Computed values

When a neutral vacant S site in AsLa₈S₃Se₄ (#166) (32-site supercell, all Δμ = 0 relative to the elemental phases) is calculated with PET-MAD-S 1.6 (machine-learned potential), the formation energy is 5.35 eV.
When the (001) surface of RhSn4 (I41/acd) (5.8 Å film) is calculated with HISS (remark: doubtful: it includes the strain energy of another functional's geometry), the surface energy is 0.59 J/m².
We ran SevenNet-l3i5 (machine-learned potential) on a neutral vacant Ni site in inverse Heusler Fe₂GaNi (32-site supercell, all Δμ = 0 relative to the elemental phases) and found that its formation energy is 0.56 eV.
We ran DFT (PBEsol) on ordered Mg₀.₂Zn₀.₈Se₀.₂Te₀.₁S₀.₇ (#6) and found that its hole mass (harmonic mean over directions) is 0.363 m_e and its energy of mixing from MgZn4SeTe4 and MgZn4SeS4 in the R3m structure is 8.402 meV/atom.
We ran DFT (r2SCAN) on the (101) surface plane of TiZn (#123) (slab thickness = 9.0 Å) and found that its surface energy is 1.95 J/m².
When Al substituting for Ge in C₂GeNb₄Sb (#187) (1 out of 4) is calculated with DFT (PBEsol), the substitution energy is 0.49 eV.
We ran DFT (r2SCAN) on C substituting for O (3-fold site) in monoclinic BaBiO₃ (#12) (8.33% C-doped) and found that its lattice constant a is 10.65 Å, its lattice constant b is 6.154 Å, its lattice constant c is 6.274 Å, its mean distance from the doped site to its 2 nearest neighbours is 2.206 Å and its change in volume per atom is -0.083 %.
We ran HISS on a film, in (110) orientation, of Cr₂Mg₂O₇ (thickness ≈ 15 Å, indices referred to the ordered cell, S substituted for the outermost O) and found that its largest spin moment on one atom is 1.561 μB.
When the (100) surface of V4W5 (I4/mmm) (9.2 Å film) is calculated with DFT (PBEsol), the density of states within about 0.2 eV of the Fermi level is 1.104 states/eV per atom, the spin polarisation near the Fermi level is 28.49 % and the largest spin moment on one atom is 1.204 μB.
We ran hybrid DFT (HSE06) on the (100) surface plane of Np (#129) (slab thickness = 9.1 Å) and found that its work function is 3.61 eV.
We ran r2SCAN+D3(BJ) on MoN₃Y (#26) and found that its electron effective mass is 1.17 electron masses.
When the (100) surface plane of IrLa₄Ru (#65) (slab thickness = 9.4 Å) is calculated with hybrid DFT (HSE06), the calculated band gap is 0.00 eV.
When Mg substituting for Au in AuCu₂S₄Sb (#121) (1 out of 4) is calculated with hybrid DFT (HSE06) (remark: doubtful: it includes the strain energy of another functional's geometry), the substitution energy is -2.41 eV.
When the (110) surface plane of Pb₇S₅Se₂ (#2) (slab thickness = 8.2 Å) is calculated with hybrid DFT (HSE06), the calculated band gap is 1.72 eV.
We ran DFT (PBEsol) on Mg substituting for Nb in A15 Nb₃Si (1 out of 24) and found that its density of states within about 0.4 eV of the Fermi level is 0.902 states/eV per atom.
When the (010) surface plane of In₂O₃ (#60) (slab thickness = 8.3 Å) is calculated with DFT (PBEsol), the surface energy is 1.42 J/m².
When the (11-20) surface of Nb2CN (P63/mmc) (7.8 Å film) is calculated with MS-PBEl, the calculated band gap is 0.00 eV.
We ran DFT (r2SCAN) on AlBiO₃ (#12) and found that its calculated band gap is 2.88 eV.
When AsBiSr (#15) is calculated with DFT (PBEsol) (remark: doubtful), the density of states within about 0.4 eV of the Fermi level is 0.341 states/eV per atom.
When the (010) surface of NiWO4 (P21/c) (4.7 Å film) is calculated with DFT (PBEsol), the largest spin moment on one atom is 1.504 μB.
When Cl substituting for F (site 3 of 4) in CrF5 (Pbcm) (1 in 20) is calculated with B1WC (remark: doubtful), the calculated widest gap near the Fermi level is 1.984 eV.
We ran EAM (force field) on the (110) surface plane of Ag₇Cu (#123) (slab thickness = 4.0 Å) and found that its surface energy is 0.98 J/m².
When Cs₂H₆NaSc (#225) is calculated with SCAN, the calculated widest gap near the Fermi level is 3.374 eV and the calculated gap between filled and empty levels is 3.374 eV.
When the (101) surface plane of O₂TeU₂ (#139) (slab thickness = 7.4 Å) is calculated with SevenNet-0 (machine-learned potential), the surface energy is 0.86 J/m².
When a neutral Sc vacancy (5-fold site) in Sc10As3Se3 (P31m) (48-atom cell) is calculated with hybrid DFT (HSE06), the density of states within about 0.4 eV of the Fermi level is 0.536 states/eV per atom.
We ran MACE-MPA-0 (machine-learned potential) on a neutral vacant Se site in Bi₂K₂Sc₂Se (#139) (35-site supercell, all Δμ = 0 relative to the elemental phases) and found that its formation energy is 3.47 eV.
We ran DFT-LDA on the (010) surface plane of Li₂O₃Pb (#15) (slab thickness = 9.3 Å) (remark: doubtful: it includes the strain energy of another functional's geometry) and found that its surface energy is 1.86 J/m².
When V substituting for Mo in TiMo2AlC2 (P63/mmc) (6.25% V) is calculated with DFT (PBEsol) (remark: doubtful: the average over energy may be far from the value at the Fermi level itself, and can even change the other way), the density of states within about 0.4 eV of the Fermi level is 0.441 states/eV per atom.
We ran hybrid DFT (HSE06) on a neutral Ga vacancy in BiGaO3 (Pnma) (40-atom cell) and found that its calculated widest gap near the Fermi level is 2.480 eV and its calculated gap between filled and empty levels is 0.000 eV.
When the (110) surface plane of CdTe (#62) (slab thickness = 7.9 Å) is calculated with DFT (PBEsol), the calculated smallest direct gap is 1.319 eV. Measurements on bulk CdTe (F-43m) find a band gap of 1.45 eV (bulk).
When Ti substituting for Nb in ordered Ta₀.₇₅Nb₀.₂₅W (#47) (1 out of 4) is calculated with MS-B86bl, the density of states within about 0.4 eV of the Fermi level is 0.793 states/eV per atom.
We ran DFT (PBEsol) on Fe₂Pb₃Sn (#42) and found that its volume is 20.6 Å³ per atom.